Computed values

NiCuIn4, slab model of the (101) surface, t_film ≈ 7 Å, surface ∥ parent {111}_cubic, outermost In → Al
functional: HISS
calculated Eg: 0.00 eV

TiPdZn2 (space group F-43m), (110)-oriented surface, 4.3 Å thick
functional: DFT-HSE06
remark: doubtful
DOS within ~0.2 eV of EF: 0.479 states/eV per atom